Calculated properties

Compound, Space group, System, Functional, Result
LiC₂HO₂, P-1, -, HISS, computed smallest valence-to-conduction band gap at the same k-point 5.528 eV
Ge₃Si₂C, P3m1, "(11-20) surface plane, 3.7 Å thin film", r²SCAN, computed VBM–CBM gap 0.71 eV
Ta₁₂SnAu₃, Fm-3, -, r2SCAN+SOC, density of states within about 0.4 eV of the Fermi energy 0.823 states/eV per atom
YbAuIn₂, Cmcm, "(001) surface plane, 3.8 Å thin film", HSE06, work function 3.84 eV